## monoclinic ZrO2 (P21/c, monoclinic), strontium substitutional on zirconium adjacent to a silicon substitutional on zirconium, charge -1, spin 1/2, about C1 symmetry, nucleus: Zr with 7 O at 2.08 to 2.27 Å, 2.27 Å from the atom with the most spin
HSE06 hybrid DFT results
remark: this charge is never the stable one; the isotropic part is numerically unsure by about 3 MHz; the isotropic part lacks core polarization
⁹¹Zr Fermi contact term A_iso: 10.7 MHz